formula & system & functional & remark & surface energy per unit area [J m-2] \\
\hline
alpha-PbO2-type GeO$_{2}$ & (001) surface plane, 9.6 Å film & DFT (PBE) & doubtful: it includes the strain energy of another functional's geometry & 1.1 \\